Simulation summary

| Crystal | System | Method | Remark | Result |
|---|---|---|---|---|
| Ge(100)-(2×1):Br with one Br per dimer atom | etch step Br2(g) → Br (on a further Ge) + Br (on the site's neighbour Ge and the site's own Ge), with the surface's Ge-Ge (the named bond) parted (the first reaction of Br2 near the Ge-Ge back bond of (*Ge)2(*GeBr)GeBr), in-plane cell area of 1.28 nm² | transition-state theory on r²SCAN+rVV10 | this method missed its lab check on barriers; a higher saddle may lie on the way; another bond may react more easily | log10 reaction rate (s⁻¹ per free site, from gas, 1 Torr, 25 °C) -12.4; log10 reaction rate (s⁻¹ per free site, from gas, 1 Torr, 250 °C) -6.2; log10 reaction rate (s⁻¹ per free site, from gas, 1 Torr, 600 °C) -2.8; log10(k/s⁻¹) for barrier crossing from the adsorbed state at 25 °C -5.8; log10(k/s⁻¹) for barrier crossing from the adsorbed state at 250 °C 1.8; log10(k/s⁻¹) for barrier crossing from the adsorbed state at 600 °C 5.9 |
| Si₀.₅Ge₀.₅(100) surface with OH on the Si atom and H on the Ge atom of every dimer, on alternating sides of the dimer row | etch step (*GeH)(*Si)2Si(OH) + HCl(g) → (*GeH)(*Si)2SiCl + H2O(g) (HCl replacing OH), reactant geometry at Si: r(Si–O) = 1.66, r(Si–Si) = 2.35 and 2.36, r(Si–Ge) = 2.47 Å, scissile bond 1.66 Å, A_cell = 1.22 nm² | transition-state theory on HSE06-D3(BJ)//r²SCAN+rVV10 with a ωB97M-V cluster correction | r2SCAN+rVV10 missed its lab check on barriers; one random arrangement of the alloy | log10 reaction rate (s⁻¹ per free site, from gas, 1 Torr, 25 °C) -6.2; log10 reaction rate (s⁻¹ per free site, from gas, 1 Torr, 250 °C) -2.6; log10 reaction rate (s⁻¹ per free site, from gas, 1 Torr, 600 °C) -0.5; log10(k/s⁻¹) for barrier crossing from the adsorbed state at 25 °C -2.7; log10(k/s⁻¹) for barrier crossing from the adsorbed state at 250 °C 3.6; log10(k/s⁻¹) for barrier crossing from the adsorbed state at 600 °C 7.0 |
| α-cristobalite SiO₂ (101) slab, NH₂ coverage 4.9 nm⁻² | etch step (*O)2SiF2 + HF(g) → (*O)SiF3 + *OH (HF breaking the Si-O back bond; once the site has reacted with 1 HF), in-plane cell area of 1.63 nm² | transition-state theory on HSE06-D3(BJ)//r²SCAN+rVV10 with a CCSD(T) cluster correction | r2SCAN+rVV10 missed its lab check on barriers; the surface is metastable, as it has a lower form | log10 reaction rate (s⁻¹ per free site, from gas, 1 Torr, 25 °C) -14.3; log10 reaction rate (s⁻¹ per free site, from gas, 1 Torr, 250 °C) -7.5; log10 reaction rate (s⁻¹ per free site, from gas, 1 Torr, 600 °C) -3.7; log10(k/s⁻¹) for barrier crossing from the adsorbed state at 25 °C -12.9; log10(k/s⁻¹) for barrier crossing from the adsorbed state at 250 °C -2.2; log10(k/s⁻¹) for barrier crossing from the adsorbed state at 600 °C 3.6 |
| β-Si3N4(0001) with 6.0 F and 6.0 NH per nm² | ligand transfer F* + SiCl2(CH3)2 → Cl* + SiFCl(CH3)2, which hands Cl to a top Si atom (originally bonded to 3 N and 1 F), 1.50 nm² cell | transition-state theory on ωB97M-V//r²SCAN+rVV10 with a CCSD(T) cluster correction | r2SCAN+rVV10 missed its lab check on barriers | log10 of the rate per empty site in s⁻¹ for gas-phase reactant at 1 Torr crossing the barrier at 150 °C -23.4; log10 of the rate per empty site in s⁻¹ for gas-phase reactant at 1 Torr crossing the barrier at 250 °C -18.9; log10 of the rate per empty site in s⁻¹ for gas-phase reactant at 1 Torr crossing the barrier at 350 °C -15.8; log10(k/s⁻¹) from the adsorbed state at 150 °C -16.3; log10(k/s⁻¹) from the adsorbed state at 250 °C -11.0; log10(k/s⁻¹) from the adsorbed state at 350 °C -7.4 |
| slab of Si(110) whose top-layer atoms are each capped with one F | etch step (*Si)(*SiF)2SiF + H2O(g) → (*Si)(*SiF)2Si(OH) + HF(g) (H2O replacing F), in-plane cell area of 1.25 nm² | transition-state theory on rev-vdW-DF2//r²SCAN+rVV10 | r2SCAN+rVV10 missed its lab check on barriers | log10 reaction rate (s⁻¹ per free site, from gas, 1 Torr, 25 °C) -10.1; log10 reaction rate (s⁻¹ per free site, from gas, 1 Torr, 250 °C) -5.1; log10 reaction rate (s⁻¹ per free site, from gas, 1 Torr, 600 °C) -2.3; log10(k/s⁻¹) for barrier crossing from the adsorbed state at 25 °C -5.5; log10(k/s⁻¹) for barrier crossing from the adsorbed state at 250 °C 1.6; log10(k/s⁻¹) for barrier crossing from the adsorbed state at 600 °C 5.3 |
| hydroxylated α-Al₂O₃(0001) slab carrying 15.3 bridging OH groups per square nanometre | reaction O-Si(SiCl3)Cl2* + H2O → O-Si(SiCl3)Cl(OH)* + HCl (co-reactant's ligand exchange; following O-H* + Si2Cl6 → O-Si(SiCl3)Cl2* + HCl; the grafted Si is bonded to one O and two OH of the surface; SiCl3 = trichlorosilyl), simulation cell of area 1.37 nm² | transition-state theory on rev-vdW-DF2//r²SCAN+rVV10 | r2SCAN+rVV10 missed its lab check on barriers; the products lie above the transition state; the saddle may be that of another motion | log10 reaction rate (s⁻¹ per free site, from the gas, 1 Torr, 100 °C) 5.1; log10 reaction rate (s⁻¹ per free site, from the gas, 1 Torr, 200 °C) 4.6; log10 reaction rate (s⁻¹ per free site, from the gas, 1 Torr, 300 °C) 4.2; log10 reaction rate (s⁻¹ per free site, from the gas, 1 Torr, 400 °C) 4.1; log10(k/s⁻¹) from the adsorbed state at 100 °C 5.7; log10(k/s⁻¹) from the adsorbed state at 200 °C 7.1 |
| bare Co(0001) | reaction WF6 → WF5* + F* (dissociative adsorption), 0.84 nm² cell | transition-state theory on RPBE//r²SCAN+rVV10 | r2SCAN+rVV10 missed its lab check on barriers; a higher saddle may lie on the way; the saddle covers only a later part of the step | base-10 logarithm of the per-site rate (s⁻¹, per free site) of barrier crossing from the gas at 1 Torr and 100 °C -19.9; base-10 logarithm of the per-site rate (s⁻¹, per free site) of barrier crossing from the gas at 1 Torr and 200 °C -15.5; base-10 logarithm of the per-site rate (s⁻¹, per free site) of barrier crossing from the gas at 1 Torr and 300 °C -12.7; base-10 logarithm of the per-site rate (s⁻¹, per free site) of barrier crossing from the gas at 1 Torr and 400 °C -10.6 |
| H-terminated 4H-SiC(0001) (one H per surface Si atom) | etch step (*C)3Si• + HF(g) → (*C)3SiF + H(g) (the dangling bond taking F from HF), in-plane cell area of 0.98 nm² | transition-state theory on rev-vdW-DF2//r²SCAN+rVV10 | r2SCAN+rVV10 missed its lab check on barriers; a lower path may exist; on the hexagonally stacked one of this polytype's two terraces; semilocal DFT tends to lower or remove radicals' barriers | log10 reaction rate (s⁻¹ per free site, from gas, 1 Torr, 25 °C) -6.3; log10 reaction rate (s⁻¹ per free site, from gas, 1 Torr, 250 °C) -2.1; log10 reaction rate (s⁻¹ per free site, from gas, 1 Torr, 600 °C) 0.3; log10(k/s⁻¹) for barrier crossing from the adsorbed state at 25 °C -0.8; log10(k/s⁻¹) for barrier crossing from the adsorbed state at 250 °C 4.7 |
| otherwise H-terminated Ge(001)-(2×1) | reaction Ge2H6(g) → GeH3* + GeH3* (dissociative adsorption; GeH3 goes to the Ge atom and GeH3 to the Sn atom) at neighbouring atoms of two dimers in one row (bare Ge and bare Sn), surface supercell of 2.56 nm² | transition-state theory on r²SCAN+rVV10 | this method missed its lab check on barriers; a lower path may exist | base-10 logarithm of the per-site rate (s⁻¹, per free site) of barrier crossing from the gas at 1 Torr and 300 °C -1.4; base-10 logarithm of the per-site rate (s⁻¹, per free site) of barrier crossing from the gas at 1 Torr and 400 °C -1.0; base-10 logarithm of the per-site rate (s⁻¹, per free site) of barrier crossing from the gas at 1 Torr and 500 °C -0.7; log10(k/s⁻¹) from the adsorbed state at 300 °C 5.3; log10(k/s⁻¹) from the adsorbed state at 400 °C 6.3; log10(k/s⁻¹) from the adsorbed state at 500 °C 7.0 |
| fluorinated wurtzite ZnO(10-10), with 11.9 F per nm² | ligand transfer F* + SiFCl3 → Cl* + SiF2Cl2, which hands Cl to a top Zn atom (originally bonded to 4 F and 1 O), 1.34 nm² cell | transition-state theory on HSE06-D3(BJ)//r²SCAN+rVV10 | r2SCAN+rVV10 missed its lab check on barriers; the surface is metastable, as it has a lower form | log10 of the rate per empty site in s⁻¹ for gas-phase reactant at 1 Torr crossing the barrier at 150 °C 0.6; log10 of the rate per empty site in s⁻¹ for gas-phase reactant at 1 Torr crossing the barrier at 250 °C 0.6; log10 of the rate per empty site in s⁻¹ for gas-phase reactant at 1 Torr crossing the barrier at 350 °C 0.7; log10(k/s⁻¹) from the adsorbed state at 150 °C 6.2; log10(k/s⁻¹) from the adsorbed state at 250 °C 7.3; log10(k/s⁻¹) from the adsorbed state at 350 °C 8.0 |
| bare (110) facet of GaP | etch step *Ga + *PH2 + HCl(g) → *Ga-Cl + PH3(g) (HCl turning PH2 into PH3; once the site has reacted with 2 HCl), cell area 1.25 nm² | transition-state theory on HSE06-D3(BJ)//r²SCAN+rVV10 | not checked against measurements; a lower path may exist; the products lie above the transition state; the saddle may be that of another motion; this method's largest rise lies between other states | log10 of the rate per empty site in s⁻¹ for gas-phase reactant at 1 Torr crossing the barrier at 25 °C -3.5; log10 of the rate per empty site in s⁻¹ for gas-phase reactant at 1 Torr crossing the barrier at 250 °C -0.7; log10 of the rate per empty site in s⁻¹ for gas-phase reactant at 1 Torr crossing the barrier at 600 °C 0.9 |
| HfF₄(1̄11) slab | ligand transfer F* + HCl → Cl* + HF, which hands Cl to a top Hf atom (originally bonded to 6 F), cell area 1.78 nm² | transition-state theory on ωB97M-V//r²SCAN+rVV10 | r2SCAN+rVV10 missed its lab check on barriers; the barrier may be largely the molecule's release from another site; the products lie above the transition state | log10 of the rate per empty site in s⁻¹ for gas-phase reactant at 1 Torr crossing the barrier at 150 °C 1.6; log10 of the rate per empty site in s⁻¹ for gas-phase reactant at 1 Torr crossing the barrier at 250 °C 1.8; log10 of the rate per empty site in s⁻¹ for gas-phase reactant at 1 Torr crossing the barrier at 350 °C 1.9; log10(k/s⁻¹) from the adsorbed state at 150 °C 7.2; log10(k/s⁻¹) from the adsorbed state at 250 °C 8.3; log10(k/s⁻¹) from the adsorbed state at 350 °C 9.0 |
| otherwise H-covered diamond(110) | reaction NH3(g) → NH2* + H* (dissociative adsorption) at two bonded surface atoms (bare C and bare C), 1.07 nm² cell | transition-state theory on rev-vdW-DF2//r²SCAN+rVV10 | r2SCAN+rVV10 missed its lab check on barriers | base-10 logarithm of the per-site rate (s⁻¹, per free site) of barrier crossing from the gas at 1 Torr and 700 °C -3.2; base-10 logarithm of the per-site rate (s⁻¹, per free site) of barrier crossing from the gas at 1 Torr and 900 °C -2.3; base-10 logarithm of the per-site rate (s⁻¹, per free site) of barrier crossing from the gas at 1 Torr and 1100 °C -1.6 |
| unpassivated GaAs(110) surface | etch step NF3(g) → F (on 1 Ga) + NF2 (on 1 As) (NF3 breaking its N-F bond), in-plane cell area of 1.35 nm² | transition-state theory on RPBE//r²SCAN+rVV10 | not checked against measurements | log10 reaction rate (s⁻¹ per free site, from gas, 1 Torr, 25 °C) -5.5; log10 reaction rate (s⁻¹ per free site, from gas, 1 Torr, 250 °C) -2.1; log10 reaction rate (s⁻¹ per free site, from gas, 1 Torr, 600 °C) -0.1 |